r2SCAN ΔSCF on r2SCAN+rVV10 geometries gives a V atom (in Cl2OV; bonded to O and 2 Cl, and to O of the surface) of the adsorbed product of the step O-H* + VOCl3 → O-VOCl2* + HCl on low-cristobalite SiO₂ (101) facet terminated by single silanols at 4.9/nm² (adsorbed at an areal density of 0.61/nm²) (remark: not checked against measurements; the product may have lower forms; less sure for a transition metal in a compound) an initial-state part of the V 2p3/2 shift (relative to V bonded to O and 3 Cl in gaseous VOCl3) of 0.18 eV.